DFT results

Y3CuGeS7 [P6_3, no. 173] by DFT-r2SCAN -> band gap at 300 K in r2SCAN 1.80 eV [lab value: band gap = 2.12 eV (hexagonal, approximate)]